First-principles data

Formula & Symmetry & Functional & Formation energy [eV per atom] \\
\hline
Gd₂C & P3̄m1, trigonal & DFT-r2SCAN & -0.30 \\
Mg₃WO₅ & C2/m, monoclinic & r²SCAN+U & -2.56 \\
pilsenite (Bi4Te3) & R-3m & r²SCAN+D4 & -0.19 \\
Ti₅ON₄ & I4/m, tetragonal & DFT-r2SCAN & -2.10 \\
YTa3O6 & P63/mcm & DFT-r2SCAN & -2.97 \\
YSe₂ & P4/nmm, tetragonal & vdW-DF-cx & -1.68 \\
Pd₃Si₂ & P2₁/m, monoclinic & DFT-r2SCAN & -0.53 \\
CaSc2BC3 & Cmcm & DFT-r2SCAN & -0.26 \\
LiCaN₄ & P4/mmm, tetragonal & DFT-r2SCAN & -0.47 \\
half-Heusler MnPtSn & - & DFT-r2SCAN & -0.55 \\
half-Heusler LiGaSn & F4̄3m, cubic & r²SCAN+rVV10 & -0.25 \\
wurtsalt ZnZrN₂ & - & DFT-r2SCAN & -1.12 \\
Y₄C₃Br₄ & P2/m, monoclinic & r²SCAN+D4 & -1.37 \\
ZrTeSe2 & Pnma & r²SCAN+rVV10 & -1.13 \\
Ba4NiP2 & I-42d & DFT-r2SCAN & -0.78 \\
La₃Ag & P4/mmm, tetragonal & r²SCAN+rVV10 & -0.14 \\